DFT results

With DFT-PBEsol, we obtain for a neutral Rh-on-Ca antisite in Ca2Rh3P (R-3m) (24-atom cell, from the pure elements) a formation energy of 2.2 eV. Calculations on the (110) surface of Li2CdGe (Fm-3m) (6.7 Å slab) with DFT (r2SCAN) yield a density of states within about 0.2 eV of the Fermi energy of 0.388 states/eV per atom. With SOGGA11, we obtain for Mg4Ag3Ga (P4/mmm) (remark: doubtful) a density of states within about 0.4 eV of the Fermi energy of 0.301 states/eV per atom. With DFT (r2SCAN), we obtain for Y4Ru3In (P4/mmm) a cell parameter a of 4.878 angstrom and a c lattice constant of 7.131 angstrom. With MS1, we obtain for a 2D slab of ordered NiSe0.5S1.5 (P-3m1) (2L) a calculated energy gap of 0.0 eV. Calculations on CoPt2Ni3 (P-3m1) with hybrid DFT (HSE06) (remark: doubtful: the run may have ended in a false, metastable or unconverged electronic or spin state) yield a largest atomic spin magnetic moment of 2.153 μB. With DFT (r2SCAN), we obtain for the (100) surface of Rh2PtIn (I4/mmm) (4.0 Å slab) a mean nearest-neighbour distance of 2.654 angstrom, a height difference between the highest and lowest nuclei in the film of 2.698 angstrom and a shortest interatomic distance of 2.614 angstrom. With DFT (r2SCAN), we obtain for the (11-20) surface of Ru3Rh3Co (R3m) (4.0 Å film) (remark: doubtful) a net magnetization of 0.4 Bohr magnetons per atom.